{"formula": "gaseous MoF5(SH)", "case": "name: pentafluoro(sulfanyl)molybdenum", "xc": "ωB97M-V without VV10//ωB97X-D3(BJ)", "remark": "not checked against measurements", "rotationally averaged electronic polarisability in the static limit [Å^3]": 10.8}
{"formula": "gaseous AlH(NEtMe2)", "case": "name: (ethyldimethylamine)hydridoaluminium", "xc": "ωB97M-V without VV10//ωB97X-D3(BJ)", "remark": "not checked against measurements", "rotationally averaged electronic polarisability in the static limit [Å^3]": 16.6}